Computed values

We ran Boltzmann equation in PET-OMat, on a structure that the potential relaxed and DFT didn't on orthorhombic Cr2SiO4 (chromium(II) orthosilicate) in Fddd, No. 70 (temperature: 600) (remark: without scattering by spins) and found that its lattice thermal conductivity along b at 600 K by the Boltzmann equation in a learned potential is 1.43 W/(m K) and its lattice thermal conductivity along c at 600 K by the Boltzmann equation in a learned potential is 4.17 W/(m K).